MACE-MPA-0 (machine-learned potential) predicts that Co2ZnSn4 in R-3m has a V/N of 19.5 A^3/atom.

PBEsol gives orthorhombic In2AsPS6 in Imm2, No. 44 a V/N of 23.1 A^3/atom.

SevenNet-l3i5 (machine-learned potential) gives orthorhombic Ba2La2CuAgO8 in Amm2, No. 38 a V/N of 15.4 A^3/atom.

MACE-MPA-0 (machine-learned potential) predicts that V4Ni2Pd in Cmmm has a V/N of 12.9 A^3/atom.

r²SCAN predicts that monoclinic KZrSe2F in P21/m, No. 11 has a V/N of 25.5 A^3/atom.

LDA gives monoclinic Si3Te4 in C2/m, No. 12 a V/N of 25.4 A^3/atom.

r²SCAN gives cubic Mg3CdS4 in P-43m, No. 215 a V/N of 23.3 A^3/atom.

r²SCAN predicts that tetragonal Sc2ZrPd3 in P4/mmm, No. 123 has a V/N of 18.0 A^3/atom.

MACE-MPA-0 (machine-learned potential) gives orthorhombic Sc8SeS5 in Immm, No. 71 a V/N of 19.4 A^3/atom.

PBEsol predicts that monoclinic Fe2Pd3Ni in C2/m, No. 12 has a V/N of 13.0 A^3/atom.

r²SCAN predicts that rhombohedral Ag3TeSe3Br in R3m, No. 160 has a V/N of 28.6 A^3/atom.

r²SCAN predicts that rhombohedral VMoMnFeAl in R3m, No. 160 has a V/N of 12.4 A^3/atom.

PBEsol gives La8CoPd3 in R-3m a V/N of 29.3 A^3/atom.

HSE06 predicts that monoclinic MgNb2C in Cm, No. 8 has a V/N of 15.8 A^3/atom.

r2SCAN+D3(BJ) gives Nb2Sn3S6Se4 in Cm a V/N of 23.8 A^3/atom.

r²SCAN gives tetragonal YScIn2N4 in P4mm, No. 99 a V/N of 12.9 A^3/atom.

r²SCAN predicts that Sn2BiSbSe2S3 in Cm has a V/N of 27.8 A^3/atom.

PET-MAD-S 1.6 (machine-learned potential) predicts that InAlP2 in I-42d has a V/N of 22.9 A^3/atom.

EAM (force field) predicts that monoclinic Pd3Au4Cu in C2/m, No. 12 has a V/N of 15.5 A^3/atom.

PBEsol predicts that tetragonal BeFeSi in I4mm, No. 107 (remark: doubtful: it relaxed to a cell whose proportions differ from the given one's by over 8%) has a V/N of 9.5 A^3/atom.

PBEsol gives orthorhombic HfSc5Rh4In6 in Amm2, No. 38 a V/N of 19.2 A^3/atom.

r²SCAN predicts that hexagonal Ca5Mg in P-6m2, No. 187 has a V/N of 40.1 A^3/atom.

r²SCAN predicts that Sr6RhSb2 in P-62m has a V/N of 35.0 A^3/atom.

rigid-ion Morse (force field) predicts that monoclinic Mg2GeSi2O8 in C2/m, No. 12 has a V/N of 10.5 A^3/atom.

EAM (force field) predicts that W2Mo8AlNi in P-1 has a V/N of 15.6 A^3/atom.

SevenNet-0 (machine-learned potential) predicts that Mg2MnCoNi4N2 in I4/mmm (remark: not the ground state) has a V/N of 11.4 A^3/atom.

EAM (force field) gives monoclinic FeCo2 in C2/m, No. 12 a V/N of 11.3 A^3/atom.

PBEsol gives NiPd3Al4Pb4 in P-43m a V/N of 20.2 A^3/atom.

PBEsol predicts that monoclinic HgIn4Sb4Te in Cm, No. 8 has a V/N of 34.8 A^3/atom.

SevenNet-l3i5 (machine-learned potential) predicts that rhombohedral Nb2VB6 in R-3m, No. 166 has a V/N of 9.0 A^3/atom.

r2SCAN+rVV10 predicts that tetragonal RuIr2NiAl4 in P4mm, No. 99 has a V/N of 12.9 A^3/atom.

PET-OMat-S (machine-learned potential) gives tetragonal Hf4ZrC5 in I4/m, No. 87 a V/N of 12.6 A^3/atom.